DD-PBE0 on HSE06 geometries gives interstitial Ti in zinc-blende GaAs in F-43m (charge +1, spin 3/2, about Td symmetry, nucleus: Ga with 4 As at 2.39 to 2.53 Å and 1 Ti at 2.63 Å, 2.63 Å from the atom with the most spin, mean of 4 alike) (remark: the isotropic part lacks core polarization) a ⁶⁹Ga isotropic hyperfine coupling of 14.2 MHz and a Ga-69 dipolar hyperfine constant A_dip (A∥ = A_iso + 2A_dip) of 4.34 MHz.
r²SCAN predicts that vacancy-mediated nickel diffusion in Mo3Si (trimolybdenum silicide) in Pm-3n (substituting for Mo, as a complex with a vacant Mo site) (remark: not checked against measurements; an upper bound; activation energies built on it missed their lab check) has a barrier to long-range 3D migration of 2.07 eV and a peak energy of the highest impurity–vacancy exchange step, measured from the most strongly bound impurity–vacancy pair of 0.95 eV.
RPBE//r2SCAN+rVV10 gives the reaction O(g) → O(surface) on Ir(100) surface carrying 6.8 adsorbed oxygen atoms per nm², with no termination before adsorption (simulation cell with a 1.18 nm² cross-section parallel to the surface) (remark: r2SCAN+rVV10 missed its lab check) a mean ΔE_rxn from zero up to this coverage of -4.56 eV.
r²SCAN predicts that an O atom (bonded to 1 In, 1 Ga and 2 Zn; 3.03 Å from the defect) at an O vacancy (charge 0; the missing O was bonded to 1 In, 1 Ga and 2 Zn; nearest metals In at 1.5 Å, Zn at 1.8 Å, Ga at 2.0 Å, Zn at 2.5 Å and Ga at 3.6 Å) in amorphous mixed oxide of indium, gallium and zinc in the atomic proportions 1:3:2 (remark: such values missed their lab check; a learned potential made the glass) has a NQCC C_Q for ¹⁷O of 2.72 MHz and an EFG tensor asymmetry of 0.64.
r2SCAN+rVV10 predicts that the etch step F2(g) → F (on a further H) + F (on the site's own Si), with the surface's Si-Si (the named bond) and Si-H parted, which frees HF, with the surface's Si-Si formed (the first reaction of F2 near the Si-Si back bond of (*Si)(*SiH)2SiF) on H-Si(110) surface with each top Si atom singly terminated (computational cell spanning 1.25 nm² in the surface plane) (remark: not checked against measurements) has an E_rxn (product minus isolated reactants) of -6.09 eV.
r²SCAN gives β-Ga2O3 (C2/m) with V on 8.33% of the Ga sites (3.2×10²¹ cm⁻³) (periodic array of neutral dopants, site beside 6 O, at the undoped r2SCAN lattice, no spin-orbit coupling) (remark: not checked against measurements) a mean energy of the lowest V d resonance in the majority spin channel of the conduction band relative to the VBM of 3.47 eV, a lower edge of the lowest majority-spin V d band in the conduction band relative to the VBM of 3.41 eV, a maximum energy of the lowest majority-spin V d-like conduction-band resonance above E_VBM of 3.54 eV, a fractional occupation of the lowest-energy majority-spin V d level in the CB of 0.0 % and a V weight of the lowest majority-spin V d level in the conduction band of 86 %.
rev-vdW-DF2 gives the band of the O-H stretch of weakly hydrogen-bonded OH bonded to Si (one mode per cell) at the reacting site before the step O-HfCl3* + tBuOH → O-HfCl2(OtBu)* + HCl (earlier: HfCl4 binds at O-H and loses Cl as HCl) on α-cristobalite SiO2(101) with 4.9 single silanols per nm² (1.6 nm² cell) (remark: such values missed their lab check in r2SCAN+rVV10) a harmonic vibrational wavenumber ν̃ of 3642 cm⁻¹.
GGA-PBEsol predicts that the band of the bend of OH bonded to two Hf (the higher in wavenumber of 2 such; 2 modes per cell) at the reacting site after the step O-H* + MoOCl4 → O-MoOCl3* + HCl on hydroxylated m-HfO2(-111) with 2.3 terminal and 2.3 bridging OH groups per nm² (cell covering 1.3 square nanometres) (remark: such values missed their lab check in r2SCAN+rVV10; other bonds also changed, which the equation doesn't show; the product may have lower forms) has an intensity-weighted harmonic frequency ΣI_iω_i/ΣI_i of 1051 cm⁻¹.
PBE0-D3(BJ)/SMD//B3LYP-D4 predicts that H2SO4-facilitated water attack on cluster-modeled SiO2 (Si(OSiH3)3-OH) with Si-O bond rupture in an aqueous medium (3 extra explicit H2O, [preassociated etchant] = 1 M, associative mechanism) (remark: this method missed its lab check) has a ΔGRC relative to isolated reactants (T = 25 °C) of 19.6 kJ/mol, a Gibbs free energy difference ΔG at 25 °C of transition state 1 (Si-O formation accompanied by H transfer) with respect to the sum of the isolated reactants of 78.8 kJ/mol, a Gibbs free energy change for forming the intermediate adduct from the separated reactants at 25 °C of 73.2 kJ/mol, a Gibbs energy of the Si–O cleavage/H-transfer transition state TS2 at 25 °C relative to the reactants at infinite separation of 80.1 kJ/mol and a free energy of the product complex with respect to the isolated reactants at 25 °C of 16.5 kJ/mol.
r2SCAN with a full core hole predicts that an O atom (neighbours Zn at 2.08 Å (which has 5 O), In at 2.10 Å (6 O), In at 2.14 Å (6 O), In at 2.30 Å (6 O)) in amorphous mixed oxide of indium, gallium and zinc in the atomic proportions 4:1:1 (pristine, quenched model 5, 1 eV broadening, energies calibrated against the measured ZnO peak) (remark: not checked against measurements; a learned potential made the glass) has a maximum cross-section σ_max of the 1st of 2 O K-edge absorption peaks of 1.03 Mb and an O K-edge XAS peak cross-section (peak 2 of 2) of 0.72 Mb.
binary-encounter-Bethe (BEB) theory on G0W0 levels//ωB97X-D3(BJ) predicts that gaseous Se(vinyl) (name: vinylselenium) (remark: not checked against measurements) has a total electron ionization cross section at 70 eV of 9.71 Å², a total electron ionization cross section at 100 eV of 9.12 Å², a total electron ionization cross section at 200 eV of 6.89 Å², a total electron ionization cross section at 500 eV of 3.89 Å² and a total electron ionization cross section at 1000 eV of 2.32 Å².
r2SCAN-D4/SMD//B3LYP-D4 predicts that the Si-N bond-breaking reaction in wet etching of silicon nitride by aqueous H3PO4 plus H3O⁺ (cluster model Si(OH)3-N(SiH3)2) (3 extra explicit H2O, [preassociated etchant] = 1 M, associative mechanism) (remark: this method missed its lab check; the change with temperature is unreliable; ωB97M-V's Si-N barriers are far below those from measured etch rates) has a decadic logarithm of the Eyring–Polanyi rate per bond in s⁻¹ at 80 °C with the pre-formed etchant complex at 1 mol dm⁻³ of 1.9 and a decadic logarithm of the Eyring–Polanyi rate per bond in s⁻¹ at 160 °C with the pre-formed etchant complex at 1 mol dm⁻³ of 1.9.
r²SCAN predicts that O_i in amorphous InGaZnO4 with a low mass density of 5.53 g/cm³ (charge -2, as an oxide ion, with O bonded to Ga at 1.87 Å, Zn at 1.87 Å, Ga at 1.88 Å) (remark: a learned potential made the glass) has a highest harmonic LVM wavenumber of the defect in a rigid host of 703 cm⁻¹ and a net charge on that O (Bader partitioning) of -1.33 e.
GGA-PBEsol predicts that the band of the W-Cl stretch of Cl bonded to Rh and W (mixed with the Rh-Cl stretch of Cl bonded to Rh and W; one mode per cell) at the reacting site after the step WCl5 → WCl4* + Cl* on bare Rh(111) (1.0 nm² cell) (remark: the product may have lower forms) has an average length of the bonds undergoing the stretching vibration of 2.377 Å.
r2SCAN on HSE06 geometries gives Se on O's site in α-Al2O3 in R-3c (charge +1, spin 1/2, about C2 symmetry, nucleus: Se with 4 Al at 2.18 to 2.33 Å, part of the defect and with the most spin) (remark: this charge is never the stable one) a Voronoi atomic spin population ρ of 0.577 electrons.
PBE0-D3(BJ)/SMD//B3LYP-D4 gives the reaction of Si(OH)3(OGe(OH)3) with H2O2 in water to yield Si(OH)3(OOH) and Ge(OH)4 (un-ionized molecules at 1 M in pure water, without explicit solvation) (remark: checked against only a few measurements) a change in Gibbs energy on reaction at 25 °C of 20.9 kJ/mol.